Calculated properties

When Ta2NbSiC4(11-20) in P3m1 (4.9 Å slab) is calculated with hybrid DFT (HSE06), the work function is 4.1 eV.
When neutral antisite silver on the magnesium sublattice (AgMg) in SrMgAgZn in R3m (32-atom cell, chemical potentials of the pure elements) is calculated with DFT-PBEsol, the defect formation energy is 0.1 eV.
When a neutral strontium interstitial (Sr_i) in Sr2IrPt3Ge4 in P-4m2 (30-atom host supercell) is calculated with optPBE-vdW, the density of states within about 0.4 eV of the Fermi level is 0.418 states/eV per atom.
When a neutral vacancy on the germanium sublattice (VGe) (site 3 of 7) in SnGe13 in Imm2 (28-atom host supercell) is calculated with DFT-PBEsol (remark: doubtful: a label or description may not fit the structure that was computed), the mean outward shift of the defect site's first shell of neighbours is -0.554 Å and the largest shift of a host atom is 1.948 Å.
When oxygen replacing fluorine (OF) (next to 1 Fe and 2 Mg) in MgFeF4 in C2/c (site fraction 1/16) is calculated with DFT (r2SCAN), the net spin moment of the cell is 17 μB and the largest spin moment on one atom is 3.759 μB.
We ran r²SCAN+SOC on titanium replacing hafnium (TiHf) (site 3 of 4) in Hf7C2N5 in I4/mmm (14.3% Ti doping) and found that its density of states within about 0.4 eV of the Fermi level is 0.256 states/eV per atom.
We ran HSE03 on Hf9In2Ga25 in I4/mmm (two solute atoms far from each other) and found that its density of states within about 0.4 eV of the Fermi level is 0.233 states/eV per atom.
When CuGa2AsTe2 in I-4m2 is calculated with PET-MAD-S 1.6 (machine-learned potential), the energy of formation is -0.4 eV/atom.
We ran PET-MAD-S 1.6+D3(BJ) (machine-learned potential) on RaSnF6 in R-3 and found that its energy of formation is -3.4 eV/atom.
When Ba3WO5Cl2 in P2_1/m is calculated with r²SCAN0, the calculated widest gap near the Fermi level is 6.279 eV and the calculated gap between filled and empty levels is 6.279 eV.
We ran N12 on La2Rh2Au(100) in P4/mbm (7.4 Å slab) and found that its work function is 2.2 eV.
We ran DFT (r2SCAN) on cadmium replacing magnesium (CdMg) (next to 9 Mg and 3 Zr) in Mg3Zr2 in R-3m (16.7% Cd doping) and found that its density of states within about 0.4 eV of the Fermi level is 0.668 states/eV per atom.
We ran HSEsol on GaSiO3 in P-31m and found that its calculated band gap is 5.3 eV.
We ran hybrid DFT (HSE06) on Zr6AlCrO2 in Amm2 and found that its energy of formation is -1.1 eV/atom.
We ran MACE-MPA-0 (machine-learned potential) on a neutral Pt vacancy (next to 1 Au and 11 Pt) in Pt8Au in I4/mmm (27-atom cell, Pt-rich) and found that its defect formation energy is 0.9 eV.
When Ti6MoCu(100) in I4/mmm (10.7 Å slab) is calculated with DFT (r2SCAN), the surface energy is 1.9 J/m2.
When a neutral vacancy on the chlorine sublattice (VCl) (site 2 of 3) in TiN3Cl3 in P-1 (28-atom host supercell) is calculated with Hartree-Fock, the net spin moment of the cell is 1 μB and the largest spin moment on one atom is 0.821 μB.
When Hf substituting for Sr in SrZrO3 in Pnma (1 in 8) is calculated with DFT (r2SCAN) (remark: doubtful), the substitution energy is 4.3 eV.
When Au3CuIn(001) in P2_1/c (8.3 Å slab) is calculated with hybrid DFT (HSE06), the work function is 4.5 eV.
We ran DFT (r2SCAN) on the (110) surface of RbK2H2F in I4/mmm (11.2 Å film) and found that its electron affinity is 0.3 eV.
We ran PBEsol+DMFT on Zr2VFe3(10-10) in P6_3/mmc (4.3 Å slab) and found that its calculated band gap is 0.0 eV.
We ran DFT (r2SCAN) on bismuth replacing calcium (BiCa) in perovskite CaTiO3 in Pnma (25% Bi doping) and found that its calculated gap between filled and empty levels is 0.000 eV.
When La4Sn2O(100) in I4/mmm (4.8 Å slab) is calculated with r²SCAN+D3(BJ)-ATM, the work function is 2.8 eV.
When Hf3Te2 in I4/mmm is calculated with r²SCAN+D3(BJ), the density of states within about 0.4 eV of the Fermi level is 0.514 states/eV per atom.
We ran optPBE-vdW on the (110) surface of NaLiZnSe2 in C2/m (15.2 Å film) (remark: doubtful: it includes the strain energy of another functional's geometry) and found that its surface energy is 0.5 J/m2.
We ran DFT (r2SCAN) on neutral antisite tin on the germanium sublattice (SnGe) in SnGe4SiN8 in F-43m (28-atom cell, chemical potentials of the pure elements) and found that its defect formation energy is 1.0 eV.
When cobalt replacing manganese (CoMn) (site 2 of 2) in α-MnMoO4 (site fraction 1/4) is calculated with DFT (r2SCAN) (remark: not the ground state), the lattice constant a is 10.36 Å, the lattice constant b is 9.451 Å, the lattice constant c is 7.114 Å, the mean distance from the doped site to its 6 nearest neighbours is 2.097 Å and the change in volume per atom is -1.707 %.
We ran DFT-PBEsol on a neutral vacancy on the carbon sublattice (VC) (site 3 of 4) in Hf2Zr5C7 in R-3m (42-atom host supercell) and found that its density of states within about 0.4 eV of the Fermi level is 0.174 states/eV per atom.
When CrSb3Se4S4 in C2/m is calculated with r²SCAN+rVV10, the density is 4.995 g/cm³, the mean distance to the nearest neighbour is 2.537 Å, the lattice constant a is 12.78 Å, the lattice constant b is 7.376 Å, the lattice constant c is 7.467 Å and the β of the conventional cell is 125.6 °.
We ran DFT-PBEsol on WPtNi2(100) in I-4m2 (7.3 Å slab) and found that its density of states within about 0.2 eV of the Fermi level is 0.794 states/eV per atom.
We ran DFT-PBEsol on Li substituting for Mg (8-fold site) in Mg4Au5Cu in P4/mmm (1 in 16) and found that its substitution energy is 0.1 eV.
When Rb2KCoH6(110) in Fm-3m (11.7 Å slab) is calculated with PET-OMat-S+D3(BJ) (machine-learned potential), the surface energy is 0.5 J/m2.